Within PBEsol+SOC + Landauer transport, H at the Σ9 (114)[1-10] symmetric tilt boundary in face-centred cubic Ir (interstitial site, solute coverage 3.19 atoms/nm²) (remark: the same calculation in r2SCAN missed its lab check on pure metals' clean boundaries; a lower structure may exist; may not be converged) is found to have an excess specific resistance relative to the clean boundary of -0.047 fΩ m², a RA of 0.537 fΩ m², a mean reflection coefficient for electrons of 51.1 % and an area-normalized Landauer conductance of 0.9517 ×10¹⁵ S/m².
a Σ5 (001) coincidence-site-lattice twist boundary decorated with boron in body-centred cubic tungsten (interstitial site, solute coverage 1.0 atoms/nm²) was studied in PBEsol + Landauer transport (remark: the same calculation in r2SCAN missed its lab check on pure metals' clean boundaries; may not be converged), where its excess specific resistance relative to the clean boundary equals -0.27 fΩ m², its RA equals 1.62 fΩ m², its mean reflection coefficient for electrons equals 60.9 % and its area-normalized Landauer conductance equals 0.3769 ×10¹⁵ S/m².
Within r2SCAN + Landauer transport, Ru at the Σ3 (111)[1-10] symmetric tilt grain boundary (coherent twin) in fcc Rh (substituting for Rh, 3.2 solute atoms per nm²) (remark: this method missed its lab check on pure metals' clean boundaries; the solute hardly binds there; the solute's site lies off the boundary plane; may not be converged) is found to have an excess specific resistance relative to the clean boundary of 0.0301 fΩ m², a RA of 0.104 fΩ m², a mean reflection coefficient for electrons of 18.7 % and an area-normalized Landauer conductance of 1.799 ×10¹⁵ S/m².
Within r2SCAN + Landauer transport, Cu at the Σ11 STGB (boundary plane (113), tilt axis [1-10]) in fcc Al (substitutional at Al site, 1.08 solute atoms/nm²) (remark: this method missed its lab check on pure metals' clean boundaries; may not be converged) is found to have an excess specific resistance relative to the clean boundary of 0.020 fΩ m², a RA of 0.366 fΩ m², a mean reflection coefficient for electrons of 34.4 % and an area-normalized Landauer conductance of 0.9406 ×10¹⁵ S/m².
Within r2SCAN + Landauer transport, Ag at the Σ9 (114)[1-10] symmetric tilt boundary in face-centred cubic Cu (substitutional at Cu site, 0.92 solute atoms/nm²) (remark: this method missed its lab check on pure metals' clean boundaries; a lower structure may exist; may not be converged) is found to have an excess specific resistance relative to the clean boundary of 0.003 fΩ m², a RA of 0.121 fΩ m², a mean reflection coefficient for electrons of 12.0 % and an area-normalized Landauer conductance of 0.9961 ×10¹⁵ S/m².
Within r2SCAN + Landauer transport, the N-containing (011) twin boundary of NiSi (structure type MnP, N in interstitial positions) (number of solute atoms per unit GB area = 1.51 nm⁻²) (remark: this method missed its lab check on pure metals' clean boundaries; may not be converged) is found to have an excess specific resistance relative to the clean boundary of 0.48 fΩ m², a RA of 2.32 fΩ m², a mean reflection coefficient for electrons of 56.6 % and an area-normalized Landauer conductance of 0.2444 ×10¹⁵ S/m².
NiAl (CsCl-type) Σ7(321)[-111] STGB with Ti substituted for Al (number of solute atoms per unit GB area = 3.26 nm⁻²) was studied in PBEsol + Landauer transport (remark: the same calculation in r2SCAN missed its lab check on pure metals' clean boundaries; may not be converged), where its excess specific resistance relative to the clean boundary equals 0.325 fΩ m², its RA equals 1.03 fΩ m², its mean reflection coefficient for electrons equals 52.1 % and its area-normalized Landauer conductance equals 0.5035 ×10¹⁵ S/m².
Ag substituting for Al at the Σ5 (310)[001] symmetric tilt grain boundary in L12 Al3Sc (1.89 solute atoms per nm²) was studied in PBEsol + Landauer transport (remark: the same calculation in r2SCAN missed its lab check on pure metals' clean boundaries; may not be converged), where its excess specific resistance relative to the clean boundary equals 0.16 fΩ m², its RA equals 1.92 fΩ m², its mean reflection coefficient for electrons equals 52.7 % and its area-normalized Landauer conductance equals 0.2747 ×10¹⁵ S/m².
Sn at the Σ7 (321)[-111] symmetric tilt grain boundary in bcc Mo (substituting for Mo, 5.38 solute atoms per nm²) was studied in r2SCAN + Landauer transport (remark: this method missed its lab check on pure metals' clean boundaries; the solute changed the boundary's structure; may not be converged), where its excess specific resistance relative to the clean boundary equals 0.346 fΩ m², its RA equals 1.11 fΩ m², its mean reflection coefficient for electrons equals 57.0 % and its area-normalized Landauer conductance equals 0.5123 ×10¹⁵ S/m².
interstitial B at the Σ9 (221)[1-10] symmetric tilt grain boundary in fluorite CoSi2 (number of solute atoms per unit GB area = 0.79 nm⁻²) was studied in r2SCAN + Landauer transport (remark: this method missed its lab check on pure metals' clean boundaries; the solute hardly binds there; the solute's site lies off the boundary plane; may not be converged), where its excess specific resistance relative to the clean boundary equals 0.050 fΩ m² and its RA equals 2.03 fΩ m².
Within LAK + Landauer transport, RuAl (CsCl-type) Σ7(321)[-111] STGB with Cu substituted for Al (number of solute atoms per unit GB area = 3.0 nm⁻²) (remark: the same calculation in r2SCAN missed its lab check on pure metals' clean boundaries; may not be converged) is found to have an excess specific resistance relative to the clean boundary of -0.070 fΩ m², a RA of 1.11 fΩ m², a mean reflection coefficient for electrons of 60.2 % and an area-normalized Landauer conductance of 0.5423 ×10¹⁵ S/m².
substitutional Sn on Ti sites at the (113) twin boundary in C54 TiSi2 (1.4 solute atoms per nm², axes named a < b < c) was studied in r2SCAN + Landauer transport (remark: this method missed its lab check on pure metals' clean boundaries; may not be converged), where its excess specific resistance relative to the clean boundary equals 0.43 fΩ m², its RA equals 2.10 fΩ m², its mean reflection coefficient for electrons equals 55.8 % and its area-normalized Landauer conductance equals 0.2658 ×10¹⁵ S/m².